## amorphous phase of In-Ga-Zn-O with 2:3:1 cation stoichiometry, O atom (bonded to 3 In and 1 Ga; 3.15 Å from the defect) at an O vacancy holding one H (charge +1; as H on metal; the missing O was bonded to 2 In and 2 Ga; nearest metals In at 2.1 Å, Ga at 2.2 Å, Ga at 2.4 Å, In at 2.5 Å and Zn at 2.9 Å)
HSE06 on r²SCAN geometries results
remark: such values missed their lab check; a learned potential made the glass
oxygen-17 quadrupolar coupling C_Q: 3.28 MHz

## amorphous phase of In-Ga-Zn-O with 2:1:3 cation stoichiometry, O atom (bonded to 1 In, 2 Ga and 1 Zn; to 2 Ga and 1 Zn without the defect; 3.96 Å from the defect) at an O vacancy holding two H (charge +2; as one H on metal and a hydroxyl; the missing O was bonded to 3 In and 1 Zn; nearest metals In at 2.0 Å, Zn at 2.3 Å, In at 2.4 Å, In at 2.8 Å and Zn at 2.8 Å)
HSE06 on r²SCAN geometries results
remark: such values missed their lab check; a learned potential made the glass
oxygen-17 quadrupolar coupling C_Q: 3.04 MHz